Calculated properties

CrO$_{4}$RhTl (#15)
functional: PBE+U
formation energy per atom: -1.45 eV atom⁻¹

In$_{3}$Sn (#59)
functional: MS2
remark: doubtful: it includes the strain energy of another functional's geometry
formation energy per atom: 0.01 eV atom⁻¹

B$_{5}$InN$_{2}$Sb$_{4}$ (#156)
functional: r2SCAN meta-GGA
formation energy per atom: 0.44 eV atom⁻¹

BaCa$_{2}$OPb (#123)
functional: r2SCAN meta-GGA
remark: doubtful: it includes the strain energy of another functional's geometry
formation energy per atom: -1.60 eV atom⁻¹

Cr$_{4}$SeTe$_{3}$ (#99)
functional: PBE+D3(BJ)
formation energy per atom: -0.01 eV atom⁻¹

MgCo6P4 (P-6m2)
functional: SCAN
remark: doubtful: it includes the strain energy of another functional's geometry
formation energy per atom: -0.57 eV atom⁻¹

O$_{5}$TaV (#107)
functional: DFT (PBE)
remark: doubtful: it includes the strain energy of another functional's geometry
formation energy per atom: -2.40 eV atom⁻¹

copper(I) chloride (CuCl), ultrathin sheet
functional: DFT (PBEsol)
formation energy per atom: -0.40 eV atom⁻¹

SbAlO3 (R-3c)
functional: MACE-MPA-0 (machine-learned potential)
formation energy per atom: -2.05 eV atom⁻¹

NbTi$_{5}$ (#47)
functional: PET-MAD-S 1.6 (machine-learned potential)
remark: doubtful: it relaxed to a cell whose proportions differ from the given one's by over 8%
formation energy per atom: 0.08 eV atom⁻¹

CdO$_{8}$Zn$_{7}$ (#38)
functional: DFT (PBEsol)
formation energy per atom: -1.39 eV atom⁻¹

C$_{2}$NbTa (#227)
functional: DFT-LDA
formation energy per atom: -0.65 eV atom⁻¹